DFT results

When Ge₅SiSn₆ (space group Cm) is calculated with r²SCAN, the average distance between Ge and its 4 nearest neighbours is 2.592 Å and the average distance between Si and its 4 nearest neighbours is 2.515 Å.
When ordered YCoSi₀.₅Ge₀.₅ (space group Imma) is calculated with r²SCAN, the average distance between Ge and its 4 nearest neighbours is 2.415 Å.
We ran r²SCAN on Ge₂InKO₆ (space group C2/c) and found that its average distance between Ge and its 4 nearest neighbours is 1.759 Å.
We ran HSE06 on GeLa₂O₉Ti₂ (space group C2/m) and found that its average distance between Ge and its 4 nearest neighbours is 1.738 Å.
When GeInKO₆Si (space group C2) is calculated with r²SCAN, the average distance between Ge and its 4 nearest neighbours is 1.754 Å and the average distance between Si and its 4 nearest neighbours is 1.641 Å.
We ran r²SCAN on ordered SrNiSi₂.₅Ge₀.₅ (space group Amm2) and found that its average distance between Ge and its 4 nearest neighbours is 2.589 Å.